We ran r²SCAN on the monoclinic Cu₂ZnSiTe₂Se₂(001) surface in No. 5 (remark: may be polar) and found that its surface energy is 0.43 J/m2.